crystal, symmetry, system, theory, remark, specific surface energy [J m⁻²]
Mg2CdHgTe4, P3m1, "(11-20) surface, 6.9 Å film", HISS, doubtful: it includes the strain energy of another functional's geometry, 0.28
(100) Ge₃PtSr surface, I4mm, 6.7 Å film, DFT (PBEsol), -, 0.89